Calculated properties

When Sr2ZrSnO6 [P4/mmm] is calculated with DFT-r2SCAN, the electron effective mass is 0.33 m₀.